Computed values

Ru (0001), bare, reaction Al(iBu)3 → AlC4H9* + C4H9* + C4H9* (in which further bonds part too; Al(iBu)3 = triisobutylaluminium), in-plane cell area 1.57 nm² by RPBE//r2SCAN+rVV10 (remark: not checked against measurements; other bonds change too) -> reaction energy before product desorption, relative to the separated reactants, with the surface annealed -0.70 eV
monoclinic HfO2 [P21/c], S on O's site next to interstitial H, charge -1, on the O site with 3 Hf at 2.04 to 2.14 Å, atom: Hf with 1 H at 1.91 Å, 6 O at 2.04 to 2.38 Å and 1 S at 2.38 Å, 1.9 Å from the defect by DFT (r2SCAN) -> ground-state Bader charge of Hf 2.46 e, Hf Bader charge variation ΔQ with respect to the perfect lattice -0.19 e
quartz (SiO2) [No. 154], C-vacancy pair (CSi–VSi), charge 0, atom: Si with 4 O at 1.59 to 1.70 Å, 1.6 Å from the defect by r2SCAN ΔSCF (remark: such values missed their lab check; the frozen core may make Si's shifts 10 to 20% too large) -> ΔEB(Si 2p) relative to the perfect crystal 0.48 eV, initial-state term of ΔEB(Si 2p) (defective minus perfect crystal) 0.57 eV, core-hole screening component of the silicon 2p XPS chemical shift vs. the defect-free crystal -0.09 eV
hydroxylated monoclinic ZrO2(-111), with 4.5 bridging OH per nm², reaction O-H* + Hf(NMe2)4 → O-Hf(NMe2)3* + HNMe2 (Hf(NMe2)4 = tetrakis(dimethylamido)hafnium) at a full inhibitor layer of butanethiol (bound by BuSH + OH* → C4H9S* + H2O; 3.0 per nm²), less one molecule per cell,, 1.33 nm² cell by ωB97M-V//r2SCAN+rVV10 (remark: not checked against measurements; an unconfirmed saddle) -> ETS relative to the separated reactants -1.21 eV, activation energy from the adsorbed state 0.59 eV, ΔETS = ETS(with inhibitor) − ETS(without inhibitor), best site on each surface 1.42 eV
AlN(0001) after 4.0 HF per nm² adsorb on a surface having three Al–NH2 and one Al–NH3 per four top-layer Al atoms, 1.00 nm² slab cell by HSE06//r2SCAN+rVV10 (remark: the polar slab has an unscreened field) -> VBM of the upper half of the slab vs. vacuum -5.93 eV
Si(111) with every top Si atom bearing a single H, etch step (*Si)SiCl3 → *SiCl + SiCl2(g) (SiCl2 leaving), 1.15 nm² slab cell by transition-state theory on r2SCAN+rVV10 (remark: this method missed its lab check on barriers) -> log10(k/s⁻¹) for barrier crossing at 25 °C -19.1, log10(k/s⁻¹) for barrier crossing at 250 °C -5.2, log10(k/s⁻¹) for barrier crossing at 600 °C 2.2
Sc/F co-substituted polar orthorhombic ZrO2, Sc at 6.25% of the cation sublattice and F at 3.12% of the anion sublattice, no applied stress, one SQS realization with cell contents Zr30Sc2O62F2 by DFT (LDA) (remark: not checked against measurements) -> average high-frequency dielectric constant ε∞ 5.40
Cu [No. 225], N–N interstitial–interstitial complex, 108-atom host supercell by DFT (r2SCAN) (remark: not checked against measurements; only an order of magnitude, with no vibrational entropy) -> log₁₀ K_pair at 100 °C (dilute-limit equilibrium ratio of pair concentration to the product of isolated-solute concentrations, all per host atom) 2.5, log₁₀ K_pair at 400 °C (dilute-limit equilibrium ratio of pair concentration to the product of isolated-solute concentrations, all per host atom) 1.6
bare (110)-oriented tantalum surface, ordered monolayer of the carboxylic acid C13H26O2 (R-COOH → RCOO* + ½ H2, R = dodecyl), packing density 4.35 molecules/nm², 1 per supercell by BEEF-vdW on rev-vdW-DF2 geometries (remark: not checked against measurements) -> bare-substrate work function 5.01 eV
Bi dissolved interstitially in a-SiCN:H with 39% H, q = +3, average of the lowest-energy sites of the cells by DFT (r2SCAN) (remark: the glass is a bond-switching model) -> Bi Bader charge 1.47 e, total magnetisation 0 μ_B
gaseous RhBr(CO), name: bromo(carbonyl)rhodium by B2GP-PLYP-D3(BJ)//ωB97X-D3(BJ) (remark: not checked against measurements) -> first vertical ionization energy 9.23 eV, IP_ad 9.00 eV, E(neutral) − E(anion) with both at the neutral equilibrium geometry 2.93 eV, EA_adiab 3.14 eV, vertical detachment energy (VDE) of the anion 3.25 eV
the reaction SiH2Cl2* → SiH2Cl* + Cl* on Ni/Si-terminated NiSi(111) by optB88-vdW//rev-vdW-DF2 (remark: the same calculation in rev-vdW-DF2 missed its lab check; the saddle is mainly another motion than the bond's breaking; further bonds break past the saddle) -> transition-state energy relative to the adsorbed reactant 0.41 eV, ETS relative to the gas-phase reactant -0.08 eV
rutile SnO2 [No. 136], Sn vacancy (VSn), charge -3, spin 1/2, about C1 symmetry, nucleus: Sn with 6 O at 1.96 to 2.11 Å, 3.84 Å from the atom with the most spin by DD-PBE0 on HSE06 geometries -> spin density integrated over the atom's Voronoi cell 0.000 electrons
WZ GaN(0001) between (0001)-oriented ruthenium plates with no voltage across them, 8 cation planes thick, hcp Ru strained to fit the film, abrupt single-domain model by PBEsol with a finer k-mesh on r2SCAN+rVV10 geometries (remark: the same calculation in HSE06 missed its lab check; in GaN, electron barriers came out too high and hole barriers too low) -> electron barrier height for polarization directed away from the interface 0.75 eV, n-type Schottky barrier with polarisation pointing towards the interface 1.22 eV, EF − EV at the interface that the polarisation points away from 1.14 eV, Φp (P pointing toward the interface) 0.67 eV
the Σ43 (335)[1-10] symmetric tilt grain boundary in fluorite CoSi2 by DFT (r2SCAN) -> shortest Co-Co contact 2.55 Å, minimum Co-Si internuclear distance 2.20 Å, shortest Si-Si contact 2.33 Å
gas-phase dissociative electron attachment e⁻ + SH(OEt) → SH⁻ + OEt by CCSD(T)//ωB97X-D3(BJ) (remark: not checked against measurements; a structure keeps a stray imaginary mode) -> thermochemical threshold at 0 K 0.30 eV
thiophene adsorbed on bare Rh(111), coverage 1.01 per nm², reacted: its S on 2 Rh, 1 of its C on 2 Rh, 3 of its C on 1 Rh, rearranged, and in the adsorbate 1 S-C bond opened by r2SCAN+rVV10 (remark: this method missed its lab check; other products may be lower) -> reactive adsorption energy from the gas (negative if exothermic) -3.65 eV
amorphous 5:1:3 indium-gallium-zinc oxide, O atom (bonded to 3 In at 2.06 to 2.10 Å), sample 4, generated by quenching, no defect introduced by HSE06 on r2SCAN geometries (remark: such values missed their lab check; a learned potential made the glass) -> ¹⁷O quadrupole coupling constant (C_Q) 5.17 MHz
the gas-phase reaction YMe3 + H2O → YMe2(OH) + CH4 by ωB97M-V//PBE0-D3(BJ) (remark: not checked against measurements; the reactants first form a complex; the barrier from the reactants' complex may be much higher) -> one-step enthalpic barrier at 298 K, measured from the isolated reactants -95.8 kJ mol⁻¹, ΔG‡ (298 K, 1 bar), one step, relative to separated reactants -54 kJ mol⁻¹, ΔG‡ (500 K, 1 bar), one step, relative to separated reactants -25 kJ mol⁻¹, ΔG‡ (700 K, 1 bar), one step, relative to separated reactants 3 kJ mol⁻¹
gas-phase reaction e + SnCl2I → SnClI + Cl⁺ + 2e by PBE0-D3(BJ)//ωB97X-D3(BJ) (remark: not checked against measurements) -> thermochemical threshold at 0 K 15.03 eV
p(2×1)-O/Mo(110) (0.5 ML, threefold hollow), Mo atom (in C6H6Mo; bonded to 6 C, and to O and 3 Mo of the surface) of reacted Mo(C6H6)2 (split into C6H6Mo (on Mo and O) and C6H6 (with no bond to the surface)), areal coverage of 0.89 per square nanometer by RPBE ΔSCF on r2SCAN+rVV10 geometries (remark: its lab check passed, but had no case like this; other products may be lower; less sure for a transition metal in a compound) -> Mo 3d5/2 core-electron binding energy (CEBE) from EF on a scale anchored to one measured line 227.56 eV, Mo 3d5/2 relative binding energy (substrate line set to zero) -0.33 eV
Y + I system (two neutral atoms in free space), lowest electronic state found, unrestricted calculation by scalar-relativistic MP2 (remark: unlike r2SCAN's) -> excess of α over β electrons at an interatomic distance of 1.5 Å 2, excess of α over β electrons at an interatomic distance of 1.6 Å 0.00
rutile GeO2 [P42/mnm], Sn on Ge's site, neutral, 1e20 defects/cm³, averaged over directions by r2SCAN + T-matrix and Boltzmann transport (remark: this method missed its lab check) -> κL (300 K, defect mass perturbation only) 49.2 W/(m·K), κ_lat at 300 K with the defect modeled as a pure force-constant perturbation 49.9 W/(m·K)
gaseous Sn(dmamp), name: (1-dimethylamino-2-methyl-2-propoxo)tin by binary-encounter-Bethe (BEB) theory on Hartree-Fock orbitals with an ωB97M-V threshold (remark: not checked against measurements) -> total electron-impact ionization cross section at 50 eV 22.1 Å², total electron-impact ionization cross section at 70 eV 23.2 Å², total electron-impact ionization cross section at 100 eV 22.4 Å², total electron-impact ionization cross section at 200 eV 17.7 Å², total electron-impact ionization cross section at 500 eV 10.3 Å², total electron-impact ionization cross section at 1000 eV 6.25 Å²